HISS gives an O vacancy with added H near the interface of amorphous La2O3 on amorphous SiO2 (2.4 Å into the amorphous La2O3 from interface 1) (remark: one site in one model; shallow levels aren't counted; the passivant doesn't stay bonded at the defect; includes a wider rearrangement of the stack; its depth differs with its charge) a stable charge state at the VBM of amorphous La2O3 of 3 e and an equilibrium charge state at E_F = E_C in a-La2O3 of -1 e.